{"compound": "ordered AuI₀.₅Br₀.₅", "space_group": "Cmme, orthorhombic", "method": "r2SCAN+rVV10", "net magnetic moment μ [μB per atom]": 0.00}